1. Ca₃SiO₄Br₂(110) (P-1), 8.8 Å film: PBEsol+D3 calculated VBM–CBM gap 3.7 eV